Simulation summary

With PBEsol, we obtain for Ag2HfS2Se (space group #12) (-1% axial strain in the [010] direction) a volume of 22 Å³/atom.
With PBEsol, we obtain for Pb2TeS (space group P4/mmm) a volume of 30 Å³/atom.
With PBEsol, we obtain for LuCr2Ga2 (space group #139) a net moment of 0.0 μB/atom.
With r²SCAN+rVV10, we obtain for TaNi2Mo8 (space group #12) an energy of formation of 0.1 eV/atom.
With PET-MAD-S 1.6 (machine-learned potential), we obtain for RaO (space group #186) a volume of 28 Å³/atom.
Calculations on Sc2In2Al3As7 (space group Cm) with LDA (remark: doubtful: it includes the strain energy of another functional's geometry) yield an energy of formation of -0.5 eV/atom.
With LAK, we obtain for TiWNiAl5 (space group #3) a density of states within about 0.2 eV of the Fermi level of 0.543 states/eV per atom.
Calculations on As2SSe2 (space group R-3m) (+2.4% uniaxial strain along [11-20]) with HSE06+D3 yield a mean electron mass of 0.15 m_e.
With HSE06, we obtain for Ga2SSe2 (space group #9) a mean electron mass of 0.20 m_e.
Calculations on Ga2Al6N4Sb3As (space group #8) (+1.5% axial strain in the [010] direction) with PET-OMAD-S (machine-learned potential) yield a volume of 18 Å³/atom.
With PBEsol, we obtain for Hf5Mn4Fe (space group P4/mmm) an energy of formation of -0.2 eV/atom.
Calculations on Ag2AuAl (space group #123) with MACE-MPA-0 (machine-learned potential) yield an elastic constant C44 of 28.92 GPa, a Poisson's ratio (Hill average) of 0.394, a longitudinal speed of sound in a polycrystal of 3.331 km/s, a transverse speed of sound in a polycrystal of 1.395 km/s and an elastic Debye temperature of 182.1 K.